Calculated properties

We ran DD-PBE0 on HSE06 geometries on Y on Hf's site next to interstitial H in monoclinic HfO2 (space group P21/c) (charge +1, spin 1/2, about C1 symmetry, nucleus: O with 3 Hf at 2.05 to 2.14 Å, 2.68 Å from the atom with the most spin) and found that its isotropic ¹⁷O hyperfine coupling a is -1.92 MHz, its axial ¹⁷O hyperfine coupling b (A∥ = a + 2b) is -4.41 MHz, its quadrupole coupling eQVzz/h of ¹⁷O is -0.53 MHz and its net spin on the atom (in its Voronoi cell) is 0.023 electrons.